Simulation summary

- tetragonal MgAu2Al [P4/mmm, tetragonal]: DFT-PBEsol bulk modulus 110 GPa
- rhombohedral ordered GaP0.2As0.2Sb0.6 [R3m, rhombohedral]: PET-OMat-S (machine-learned potential) bulk modulus 51 GPa